First-principles data

NaClF in I4/mmm by DFT-PBEsol → static ε$_r$ 7.5
RbSiH$_2$ in C2, #5 by DFT-HSE06 → computed band gap E$_g$ 2.86 eV
tetragonal WO$_3$ in P4/nmm, #129, sheared by +3% between the [001] and [110] axes by DFT-HSE06 → computed direct gap E$_g$,dir 1.770 eV, E$_{strain}$ 2.378 meV/atom, shear stress 1.829 GPa; vs experiment: unstrained WO3 (P21/c): smallest direct gap = 3.5 eV (direct optical gap, photoelectrochemical)
Mg$_2$InN in P6$_3$/mmc, #194 by r²SCAN+D3(BJ) → density of electronic states g(E) within roughly 0.2 eV on either side of the Fermi level 0.252 states/eV per atom
Ta$_3$W$_2$Co in P4/mmm, #123 by SG4 → lowest zone-centre optic mode frequency (negative when imaginary) 69.96 cm^-1
CuAsTe in Pmn21 by DFT-HSE06 → density of electronic states g(E) within roughly 0.2 eV on either side of the Fermi level 0.372 states/eV per atom
MoAs2 in P-6m2 by DFT-PBEsol → lowest zone-centre optic mode frequency (negative when imaginary) 174.4 cm^-1
NiIr$_2$ in P$\bar{3}$m1, #164 by DFT-PBEsol → atomic volume 13.0 A^3/atom
SrLaPd$_2$Sb$_2$ in P$\bar{3}$m1, #164 by SevenNet-l3i5 (machine-learned potential) (remark: without LO-TO splitting) → highest-frequency Γ mode without LO–TO splitting 161 cm^-1
ZrTiTa4Mo6 in C2/m by PET-OMat-S (machine-learned potential) (remark: without LO-TO splitting) → highest-frequency Γ mode without LO–TO splitting 243 cm^-1
CsKPdC$_2$ in P3m1, #156, in the RbKPdC$_2$ lattice by DFT-HSE06 → ⟨d$_{NN}$⟩ 2.143 Å, average Cs-site bond length (12 nearest neighbors) 3.488 Å
Ta$_3$Nb$_2$Mo in Cmmm, #65 by r²SCAN+SOC → density of electronic states g(E) within roughly 0.4 eV on either side of the Fermi level 1.124 states/eV per atom, Nb$_5$Mo–Ta$_5$Mo mixing energy (Cmmm endmembers as reference) -18.61 meV/atom
TaMo$_6$ in R$\bar{3}$m, #166, biaxially strained by +1% in the (0001) plane by MACE-MPA-0 (machine-learned potential) → atomic volume 16.1 A^3/atom
In$_3$PSb$_2$ in Pmm2, #25 by PET-OMat-S (machine-learned potential) → E$_{form}$ -0.12 eV atom⁻¹
Ta4Si3GeS4 in I-42m by rVV10 → lowest zone-centre optic mode frequency (negative when imaginary) 70.87 cm^-1
Ba2SnPb3O6 in P1 by DFT-r2SCAN → average nearest-neighbor distance around Pb (CN = 3) 2.223 Å